Calculated properties

Σ27(115) copper grain boundary with sulfur replacing the host atom at the spacious site / r2SCAN (our DFT code, on a learned potential's structure, mesh ang: 28, transmission mesh ang: 130) / specific GB resistivity γ 0.643 fΩ m²
second configuration of the (10-13) grain boundary in ruthenium / r2SCAN (CP2K, on a learned potential's structure, mesh ang: 28, transmission mesh ang: 130) / specific GB resistivity γ 0.507 fΩ m²
a Σ3(112) grain boundary in W with P in hole 1 / r2SCAN (CP2K, on a learned potential's structure, mesh ang: 28, transmission mesh ang: 130) / specific GB resistivity γ 1.285 fΩ m²
O-doped Cu Σ13(134) GB (O_Cu at the open site + vacancy at the tight site) / LDA (CP2K, on a learned potential's structure, grid ry: 600, mesh ang: 28, transmission mesh ang: 130) / specific GB resistivity γ 0.73 fΩ m²
(10-11) grain boundary in Ru with C substituted at the large-volume site (2× supercell) / r2SCAN (CP2K, on a learned potential's structure, mesh ang: 28, transmission mesh ang: 130) / specific GB resistivity γ 0.748 fΩ m²
Mo Σ9(114) GB (structure 2) + S_i (site 3) / LDA (CP2K, on a learned potential's structure, mesh ang: 28, transmission mesh ang: 130) / specific GB resistivity γ 1.184 fΩ m²
Σ19(331) boundary in copper with the atom at its small-volume site removed (2-fold cell) / r2SCAN (CP2K, on a learned potential's structure, mesh ang: 28, transmission mesh ang: 130) / specific GB resistivity γ 0.259 fΩ m²
a Σ5(310) grain boundary in Mo / LDA (SIESTA, unrelaxed, basis: double-ζ polarised, grid ry: 400, mesh ang: 28, reach ang: 12, transmission mesh ang: 130) / specific GB resistivity γ 0.614 fΩ m²
a (10-15) grain boundary in Ru with O in hole 1 and C for its roomy atom and S for its tight atom / LDA (CP2K, on a learned potential's structure, grid ry: 600, mesh ang: 28, transmission mesh ang: 130) / specific GB resistivity γ 0.94 fΩ m²
O-substituted (21-30) grain boundary of Ru (small-volume site) / r2SCAN (CP2K, on a learned potential's structure, mesh ang: 28, transmission mesh ang: 130) / specific GB resistivity γ 0.796 fΩ m²
a Σ9(114) grain boundary in W with Cl in hole 2 / r2SCAN (CP2K, on a learned potential's structure, mesh ang: 28, transmission mesh ang: 130) / specific GB resistivity γ 1.719 fΩ m²
C-doped Cu Σ5(100) twist GB (interstitial site 1) / r2SCAN (CP2K, on a learned potential's structure, mesh ang: 44, transmission mesh ang: 220) / specific GB resistivity γ 0.489 fΩ m²